Calculated properties

La2NiPdGe2 (P-6m2) by r²SCAN -> plasma energy ħω_p 4.09 eV, RMS Fermi velocity 3.53 ×10⁵ m/s, ρ0λ product 13.1 ×10⁻¹⁶ Ω m², ħω_p,min 1.85 eV, plasma frequency along the direction where it is highest 4.84 eV, ρλ product along the best axis 10.1 ×10⁻¹⁶ Ω m²
MnPd6Ga5 (Cmmm) by r²SCAN -> plasma energy ħω_p 6.33 eV, RMS Fermi velocity 8.04 ×10⁵ m/s, ρ0λ product 10.2 ×10⁻¹⁶ Ω m², ħω_p,min 6.13 eV, plasma frequency along the direction where it is highest 6.69 eV, ρλ product along the best axis 9.27 ×10⁻¹⁶ Ω m²
Ti5Ga2Te2 (Cmce) by r²SCAN -> plasma energy ħω_p 1.40 eV, RMS Fermi velocity 1.82 ×10⁵ m/s, ρ0λ product 50.8 ×10⁻¹⁶ Ω m², ħω_p,min 1.10 eV, plasma frequency along the direction where it is highest 1.66 eV, ρλ product along the best axis 37.3 ×10⁻¹⁶ Ω m²
BiNi2Te3 (R-3m) by r2SCAN+rVV10 -> plasma energy ħω_p 4.23 eV, RMS Fermi velocity 6.02 ×10⁵ m/s, ρ0λ product 18.2 ×10⁻¹⁶ Ω m², ħω_p,min 3.06 eV, plasma frequency along the direction where it is highest 4.71 eV, ρλ product along the best axis 15.0 ×10⁻¹⁶ Ω m²
CaLa4N4 (I4/m) by r²SCAN -> plasma energy ħω_p 2.53 eV, RMS Fermi velocity 4.35 ×10⁵ m/s, ρ0λ product 34.5 ×10⁻¹⁶ Ω m², ħω_p,min 2.25 eV, plasma frequency along the direction where it is highest 3.01 eV, ρλ product along the best axis 25.5 ×10⁻¹⁶ Ω m²
HfCoCuIn (F-43m) by r²SCAN -> plasma energy ħω_p 2.26 eV, RMS Fermi velocity 3.23 ×10⁵ m/s, ρ0λ product 33.5 ×10⁻¹⁶ Ω m²
WMo5 (C2/m) by r²SCAN -> plasma energy ħω_p 7.68 eV, RMS Fermi velocity 8.25 ×10⁵ m/s, ρ0λ product 7.32 ×10⁻¹⁶ Ω m², ħω_p,min 7.45 eV, plasma frequency along the direction where it is highest 7.92 eV, ρλ product along the best axis 6.74 ×10⁻¹⁶ Ω m²
BaAuSn3 (I4mm) by r²SCAN -> plasma energy ħω_p 4.51 eV, RMS Fermi velocity 9.84 ×10⁵ m/s, ρ0λ product 25.9 ×10⁻¹⁶ Ω m², ħω_p,min 2.23 eV, plasma frequency along the direction where it is highest 5.30 eV, ρλ product along the best axis 19.5 ×10⁻¹⁶ Ω m²